1. Cu2MgTiSe4 (I-42m, tetragonal), positive charge carriers (holes): HSE06+SOC thermopower at 600 K for a doping level of 1e+18 cm⁻³ 767 uV/K, thermopower at 600 K for a doping level of 1e+19 cm⁻³ 569 uV/K, thermopower at 600 K for a doping level of 1e+20 cm⁻³ 372 uV/K, thermopower at 600 K for a doping level of 1e+21 cm⁻³ 184 uV/K
2. Na3TaF8 (C2/c, monoclinic), n-type conduction: r2SCAN+SOC (remark: The electrons are so heavy that they may hop rather than move in bands, which the calculation assumes) thermopower at 600 K for a doping level of 1e+18 cm⁻³ -798 uV/K, thermopower at 600 K for a doping level of 1e+19 cm⁻³ -600 uV/K, thermopower at 600 K for a doping level of 1e+20 cm⁻³ -401 uV/K, thermopower at 600 K for a doping level of 1e+21 cm⁻³ -200 uV/K
3. CaAl2Te4 (P4/nbm, tetragonal), n-type conduction: HSE06+SOC thermopower at 600 K for a doping level of 1e+18 cm⁻³ -444 uV/K, thermopower at 600 K for a doping level of 1e+19 cm⁻³ -257 uV/K, thermopower at 600 K for a doping level of 1e+20 cm⁻³ -120 uV/K
4. BaPd (Cmcm, orthorhombic), positive charge carriers (holes): r2SCAN+SOC (remark: The undoped crystal's own electrons and holes change the coefficient by 10 μV/K or more up to 10²⁰ per cm³ at 300 K, up to 10²¹ at 600 K and up to 10²¹ at 900 K, and the second set's often at heavier doping and lower temperature too. Those values hang on the overlap, and on giving electrons and holes the same relaxation time) thermopower at 600 K for a doping level of 1e+18 cm⁻³ 21 uV/K, thermopower at 600 K for a doping level of 1e+19 cm⁻³ 22 uV/K, thermopower at 600 K for a doping level of 1e+20 cm⁻³ 33 uV/K, thermopower at 600 K for a doping level of 1e+21 cm⁻³ 54 uV/K